compound; symmetry; functional; Reuss bulk modulus at 300 K by a learned potential [GPa]; observed
Mg2SiO4; Pnma; a learned potential, Reuss's bound at 300 K, on a structure that the potential relaxed and DFT didn't; 125.3; bulk modulus = 128 GPa (forsterite, adiabatic)
monoclinic V3Ni7; #12; a learned potential, Reuss's bound at 300 K, on a structure that the potential relaxed and DFT didn't; 198.5; -
CaAl2Si6O16; P1; a learned potential, Reuss's bound at 300 K, on a structure that the potential relaxed and DFT didn't; 62.0; -